{"compound": "α-cristobalite SiO2(101) with 4.9 single silanols per nm²", "system": "band of the bend of SeH bonded to Hf (mixed with the torsion of OH bonded to Si; one mode per cell) at the reacting site after the step O-HfCl3* + H2Se → O-HfCl2(SeH)* + HCl (earlier: HfCl4 binds at O-H and loses Cl as HCl), 1.6 nm² cell", "method": "DFT-PBEsol", "remark": "not checked against measurements; the product may have lower forms; less sure, as it couples to atoms that were held", "infrared intensity (per cell, field normal to the surface) [km/mol]": 0.2}